First-principles data

At the DFT-PBEsol level, the band of the antisymmetric Si-O stretch of O bonded to Hf and two Si (the lower in wavenumber of 2 such; one mode per cell) at the reacting site after the step HfCl4 → HfCl3* + Cl* on bare α-quartz SiO2(0001), closed by siloxane bridges (1.4 nm² cell) (remark: not checked against measurements; the product may have lower forms; rough, from few k-points) shows an infrared band strength per cell, summed over the two in-plane axes of 1200 km/mol. According to LAK + defect scattering theory, Si replacing Cu (Si_Cu) in CuAl [C2/m] (the 4i Cu site whose nearest neighbor is Al at 2.38 Å, cell with β = 125°) (remark: not checked against measurements) has an isotropic average of the dilute-limit defect resistivity per at.% of 7.53 μΩ cm per at.%. At the hybrid DFT (HSE06) level, the complex formed by Sc replacing Ga and a N vacancy defect (Sc_Ga–Vac_N) in GaN (gallium mononitride) (net spin 0 μB at charge +3 and 1 μB at charge +2, in a metastable form at charge +3) (remark: the pair isn't bound at some charges; such values missed their lab check) shows a PL FWHM (0 K, electron capture, initial charge +3) of 0.38 eV. According to hybrid DFT (HSE06), N on Ge's site next to interstitial O in diamond-cubic Ge [Fd-3m] (in its lowest form at each charge) has a minimum principal component of the elastic dipole tensor, charge state +1, Fermi level at the valence band maximum (positive for expansion) of -9.8 eV, an intermediate principal component of the defect elastic dipole in charge state +1, Fermi energy at the valence-band maximum, positive for a defect that expands the host of -8.7 eV and a maximum principal elastic dipole, charge +1, EF − E_VBM = 0 (positive for expansion) of 0.8 eV. At the PBE0-D3(BJ) level, gaseous BH3(OMe2) shows a B-H bond length (central atom to ligand) of 1.206 Å, a B-O bond length (central atom to ligand) of 1.630 Å, a central B atomic charge from intrinsic atomic orbitals of -0.32 e and a QTAIM atomic charge q(B) at the central atom of 1.88 e. According to DFT (r2SCAN), a Zn atom (bonded to 4 O; 3.93 Å from the defect) at an O vacancy (charge 0; the missing O was bonded to 1 Ga and 3 Zn; nearest metals Zn at 1.7 Å, Zn at 1.8 Å, Ga at 1.8 Å, Zn at 2.6 Å and In at 3.4 Å) in glassy InGaZnO4 (remark: such values missed their lab check; a learned potential made the glass) has a ⁶⁷Zn quadrupole coupling constant (C_Q) of 15.4 MHz and an EFG tensor asymmetry of 0.82. At the HSE06 on r²SCAN geometries level, an O atom (bonded to 3 Ga at 1.85 to 2.04 Å) in amorphous 2:2:1 indium-gallium-zinc oxide (defect-free, quenched sample 6) (remark: such values missed their lab check; a learned potential made the glass; the sign means little, as η is near 1) shows a C_Q(¹⁷O) of 5.30 MHz. At the DFT (r2SCAN) level, NbN (niobium(III) nitride) [Fm-3m] (in tension along [100], other stresses relaxed) (remark: in r2SCAN the structure is unstable, or nearly so, even before it's strained) shows a transverse strain along [010] at 1% tensile strain of -0.2 %, a transverse strain along [010] at 2.5% tensile strain of -0.4 %, a transverse strain along [010] at 5% tensile strain of -0.9 %, a transverse strain along [010] at 7.5% tensile strain of -1.3 %, a transverse strain along [010] at 10% tensile strain of -1.7 % and a transverse strain along [010] at 12.5% tensile strain of -2.1 %. According to ωB97M-V//ωB97X-D3(BJ), the gas-phase reaction Hf(N(CH3)2)3Cp + SiH(NH2)3 → HfH(N(CH3)2)2Cp + Si(NH2)3(N(CH3)2) (second reactant: a molecular model of a hydride on nitride; surface modeled: silicon nitride) has an Eckart tunneling correction factor for the highest transition state at 100 °C of 1, an Eckart tunneling correction factor for the highest transition state at 200 °C of 1, an Eckart tunneling correction factor for the highest transition state at 300 °C of 1 and an Eckart tunneling correction factor for the highest transition state at 400 °C of 1. According to PBEsol on r²SCAN+rVV10 geometries, TiO2 with a rutile-type crystal structure ((110) film strained 50% of the way to the lattice of WO2, space group Imma, the ideal rutile cell's axes a ≤ b) (remark: this method missed its lab check) has an electronic dielectric constant along a of 6.76, a b-axis optical permittivity of 6.76 and an ε∞ (E ∥ c) of 8.50. According to r²SCAN on HSE06 geometries, the complex formed by Si replacing Al and a H interstitial defect (Si_Al–H_i) in α-aluminium oxide [R-3c] (charge -1, spin 1/2, about C3 symmetry, nucleus: Al with 6 O at 1.84 to 1.98 Å, 3.2 Å from the atom with the most spin, mean of 3 alike) (remark: the isotropic part lacks core polarization) has an a_iso(²⁷Al) of 8.60 MHz and a b(²⁷Al) = (A∥ − A_iso)/2 of 0.83 MHz. According to rev-vdW-DF2, MoCl4 adsorbed on Mo(110) precovered with 8.0 Cl per nm² (1.12 nm² cell) (remark: the layer rearranges into a higher form than its reference, and a lower one may exist; an adsorbed state may be short-lived) has a shortest adsorbate-surface Mo-Mo bond length of 2.49 Å, a minimum adsorbate–surface Cl–Mo distance of 2.48 Å and a maximum Mo-Cl bond length within the adsorbate of 2.41 Å.